DFT results

When a C atom (in C2H6N; bonded to 3 H and N; one of 2 alike) of reacted Sn(NMe2)4 (split into C6H18N3Sn (on Cu) and C2H6N (on Cu)) on bare Cu(111) (coverage 0.67 per nm²) is calculated with PBEsol ΔSCF on r2SCAN+rVV10 geometries (remark: not checked against measurements; other products may be lower), the vacuum-referenced C 1s binding-energy shift (using the adsorbate-free surface work function) relative to C bonded to 3 H and N in gaseous Sn(NMe2)4 is -1.10 eV.
When single-layer SnS-type Sn2STe with upper Sn/S and lower Sn/Te atoms (with the off-centring along the diagonal, lattice relaxed independently) is calculated with r2SCAN+rVV10 (remark: not checked against measurements; the gap closes away from the polar form, so it's sensitive to the k-mesh), the energy difference ΔE relative to the polar phase is 52.37 meV per 4-atom cell.
When single hydrogen atom at an oxygen vacancy site in amorphous In-Al-Zn oxide, cation ratio In:Al:Zn = 3:1:2 is calculated with HSE06 (remark: a learned potential made the glass; not checked against measurements; in r2SCAN it would probably ionise first at some sites), the standard deviation over sites of the lowest single-hop migration barrier for H moving between metal atoms, charge state +1 is 0.58 eV and the σ over sites of the lowest single-hop barrier for metal-bonded H to hydroxyl, charge +1 is 0.41 eV.
We ran optB88-vdW//rev-vdW-DF2 on the Ru(C2H5)F4 + H → RuF4 + C2H6 reaction with all species adsorbed on Al/Ru-terminated RuAl(110) (remark: the same calculation in rev-vdW-DF2 missed its lab check; only an estimate, as no saddle converged) and found that its activation energy Ea (reference: reactants adsorbed separately) is 1.96 eV.
We ran r2SCAN on Mg in an interstitial position in Ta5N6 (P6_3/mcm, No. 193) (remark: not checked against measurements; the ideal crystal is unstable in this method) and found that its heat of solution of Mg from bulk magnesium is -0.25 eV.
We ran rev-vdW-DF2 on Ir(C2H4) on the (111) surface of iridium precovered with 5.8 nitrogen atoms per nm² (in-plane cell area 1.03 nm²) (remark: this method missed its lab check on clean surfaces) and found that its formation energy (reference species: Ir(s), CH4(g), H2(g)) is 2.57 eV and its adsorption energy relative to that on the clean surface (positive = destabilized) is 0.45 eV.
When an O atom (bonded to 3 Ga; 3.76 Å from the defect) at interstitial H (charge +1; as a hydroxyl; nearest metals Ga at 2.5 Å, In at 2.6 Å, Ga at 2.6 Å, In at 2.6 Å and Ga at 2.7 Å) in amorphous In-Ga mixed oxide with a molar In-to-Ga ratio of 1:5 is calculated with r2SCAN (remark: not checked against measurements; a learned potential made the glass; without the cell's charged background, about 0.2 eV higher per unit of positive charge; with the core hole its sign may differ), the O 1s BE shift (initial state only) vs. mean O BE of the defect-free film is 0.23 eV and the defect-induced initial-state shift in the O 1s binding energy of the same atom is 0.11 eV.
When an In atom (bonded to 5 O at 2.10 to 2.18 Å) in amorphous In-Zn mixed oxide with a molar In-to-Zn ratio of 2:1 (defect-free, melt-quenched sample 4) is calculated with HSE06 on r2SCAN geometries (remark: such values missed their lab check, which had only other elements; a learned potential made the glass), the nuclear quadrupole interaction constant C_Q(¹¹⁵In) is -146 MHz.
When a Si atom (bonded to 1 H at 1.48 Å and 4 N at 1.79 to 2.08 Å; bonded to the added H; 1.3 Å into the amorphous Si3N4 from the interface at the N face (000-1) of GaN) at interstitial H (charge -1; 1.0 Å into the amorphous Si3N4 from the interface at the N face (000-1) of GaN) in a stack of Si3N4 on the polar faces of GaN is calculated with PBEsol ΔSCF on HSE06 geometries (remark: atoms' shifts narrowly missed their lab check; one small model of the interface; the frozen core made Si's shifts 12% too large in test molecules), the Si 2p core-level shift relative to the same atom in the defect-free structure is -1.18 eV, the initial-state term of ΔEB(Si 2p) relative to the same atom in the defect-free model is -1.20 eV and the contribution of final-state screening to the silicon 2p XPS shift compared with the same atom without the defect is 0.02 eV.
When the recoil ejection of H from the surface of hydroxylated monoclinic HfO2(001), with 7.6 bridging OH per nm² (kick along the outward normal to the H atom, which has 1 H-O bond to the surface and is outermost, 1.06 nm² cell at 0 K, one trajectory after a recoil of 6.641 eV) is calculated with r2SCAN molecular dynamics, the upward displacement of the H atom at 1.57 fs is 0.53 angstrom, the upward displacement of the H atom at 3.53 fs is 1.04 angstrom, the upward displacement of the H atom at 6.69 fs is 1.54 angstrom, the upward displacement of the H atom at 11.82 fs is 2.03 angstrom and the upward displacement of the H atom at 17.66 fs is 2.55 angstrom.
We ran LAK on r2SCAN geometries on an O atom (bonded to 2 In and 1 Ga; 2.60 Å from the defect) at an O vacancy holding one H (charge -1; as H on metal; the missing O was bonded to 2 In and 2 Ga; nearest metals In at 1.9 Å, Ga at 1.9 Å, Ga at 2.1 Å, In at 2.6 Å and Ga at 3.5 Å) in amorphous In-Ga oxide (In:Ga = 2:1) (remark: such values missed their lab check; a learned potential made the glass; metals trap two of the electrons, and in HSE06 such forms are almost never as stable as charge +1) and found that its ¹⁷O NMR quadrupolar coupling parameter C_Q is 4.60 MHz.
When an O atom (bonded to 1 Si at 1.67 Å and 2 Hf at 2.03 to 2.25 Å; 2.9 Å from the defect's centre; 0.2 Å into the amorphous SiO2 from the interface) at an O vacancy with added F (charge +1; 1.2 Å into the amorphous HfO2 from the interface) in a stack of all-amorphous HfO2-on-SiO2 stack is calculated with HSE06 ΔSCF (remark: atoms' shifts narrowly missed their lab check; one small model of the interface; includes a wider rearrangement of the stack), the O 1s core-level shift relative to the same atom in the defect-free structure is 0.45 eV.
When P substituting for Cu at the Σ5 (310)[001] symmetric tilt grain boundary in θ-CuAl2 (solute coverage 1.1 atoms/nm²) is calculated with PBEsol (remark: not checked against measurements; may include another fault beside the boundary), the segregation energy from the same sort of site in bulk CuAl2 (negative if bound) at the most stable site is -0.33 eV.
When Ce at the B position in Al7BN8 (Cm, No. 8) (alloy with an ordered atomic arrangement) is calculated with HSE06 (remark: not checked against measurements), the most positive stable charge is 1 e.
We ran HSE06-D3(BJ)//r2SCAN+rVV10 on the etch step (*Ge)2(*GeCl)GeCl + H2O(g) → (*Ge)2GeCl(OH) + *GeHCl (H2O breaking the Ge-Ge dimer bond) on dimerized Ge(100)-(2×1) with one terminal Ge-Cl bond per dimer atom (simulation cell of 1.28 nm²) (remark: r2SCAN+rVV10 missed its lab check on barriers) and found that its E_act (adsorbed reactants → TS) is 1.55 eV and its overall energy barrier (largest rise from any state to a later one) is 1.55 eV.
When the aqueous conversion of [Ce(H3SiO4)(OH)(H2O)6]²⁺ (square antiprismatic, singlet, ligand bound by 1 O, protonated at O ×3) to [Ce(H3SiO4)(OH)(H2O)5]²⁺ (capped trigonal prismatic, singlet, ligand bound by 1 O, protonated at O ×3) (balanced by liquid water; ligand, in any protonation state: silicate) is calculated with PBE0-D3(BJ)/SMD//B3LYP-D4 with no outer waters (remark: not checked against measurements), the ΔG⦵ at 25 °C is -1.1 kJ/mol.